extra La atom in porous organosilicate dielectric (SiCOH) with 2 CH3 : 3 Si, charge 0, mean over cells' lowest sites by HSE06 on r²SCAN geometries (remark: not checked against measurements; the glass is a bond-switching model) -> solution energy (against a free La atom) -2.88 eV